Computed values

Within r2SCAN+rVV10, trigonal SiO$_{2}$(01$\bar{1}$1) on tetragonal AgTaF$_{6}$(102) is found to have a work of separation of 1.20 J/m2 and an interfacial dipole shift of -1.18 eV.
P3221 SiO2(01-11) on Fm-3m SrF2(110) was studied in r2SCAN+rVV10, where its work of separation equals 0.83 J/m2 and its interfacial dipole shift equals 2.03 eV.
Within r2SCAN+rVV10, trigonal IrGe$_{4}$(0001) on orthorhombic TlI(010) (remark: this method failed a lab check: work of separation) is found to have a work of separation of 0.44 J/m2.
P-4m2 CdZnTe2(112) [zincblende (110)] on I-42d SiO2(100) was studied in r2SCAN+rVV10, where its work of separation equals 0.13 J/m2, its closest atomic contact across the interface equals 3.33 Å and its interfacial dipole shift equals 0.00 eV.
cubic Si(111) on trigonal CaIr$_{2}$P$_{2}$(0001) was studied in r2SCAN+rVV10, where its work of separation equals 2.66 J/m2 and its interfacial dipole shift equals 0.23 eV.
Within r2SCAN+rVV10, cubic CdSe(111)A on rhombohedral Al$_{4}$C$_{3}$(0001) is found to have a work of separation of 0.53 J/m2, a closest atomic contact across the interface of 2.71 Å and an interfacial dipole shift of 0.71 eV.
Within r2SCAN+rVV10, cubic NaF(100) on SiO$_{2}$(001) (P4$_{1}$2$_{1}$2) is found to have a work of separation of 0.27 J/m2 and an interfacial dipole shift of -1.15 eV.
Within r2SCAN+rVV10, I41md NbAs(001) on Im-3m Fe(110) (remark: the work of separation and contact potential missed their lab checks) is found to have a work of separation of 3.15 J/m2 and a CPD of -0.57 eV.